Simulation summary

Hf2TiO6(001) [P4_2/mnm, tetragonal], film 14.0 angstroms in thickness; HISS; ionization potential: 6.0 eV
TaMn2B4 [Immm, orthorhombic]; GGA-PBEsol; calculated band gap: 0.0 eV
Ti2TeSe6 [C2/m, monoclinic], two-dimensional structure, 1 monolayer; HSE12; ionization potential: 5.8 eV
Co4Ga3Al(110) [P4/mmm, tetragonal], film 10.0 angstroms in thickness; HSE (remark: doubtful: it includes the strain energy of another functional's geometry); surface energy: 1.9 J/m2
CoAg3C6N6 [P-31m, trigonal], neutral antisite nitrogen on the carbon sublattice (NC), simulation box of 32 atoms; HSE; calculated widest gap near the Fermi level: 2.809 eV; calculated gap between filled and empty levels: 2.809 eV; net spin moment of the cell: 1 μB; largest spin moment on one atom: 0.798 μB
Rb2TcBr2I4(110) [C2/m, monoclinic], film 12.3 angstroms in thickness; GGA-PBEsol; calculated band gap: 0.0 eV
Ti2PSe2 [R-3m, rhombohedral]; OFR2; density of states within about 0.2 eV of the Fermi level: 0.418 states/eV per atom
Ni6AlCu [C2/m]; PBEsol+DMFT; largest lasting moment of a d shell in the paramagnet: 0.229 μB; largest instantaneous moment of a d shell: 1.015 μB; mass enhancement of the quasiparticles: 1.887
Sr2ZnNAs(100) [P2_1/m, monoclinic], film 19.5 angstroms in thickness; TM; ionization potential: 2.2 eV
Fr2KCdF6 [I4/m, tetragonal], bromine replacing fluorine (BrF) (site 1 of 2), 1-in-18 replacement; HSE (remark: doubtful: the average over energy may be far from the value at the Fermi level itself, and can even change the other way); density of states within about 0.4 eV of the Fermi level: 0.547 states/eV per atom
K2NiF4-type C2S, zirconium replacing calcium (ZrCa), 1-in-10 replacement; r²SCAN; calculated widest gap near the Fermi level: 3.828 eV; calculated gap between filled and empty levels: 0.711 eV
TiSnS3Se [Cm], sheet, 1 layer; GAM (remark: doubtful); ionization potential: 6.2 eV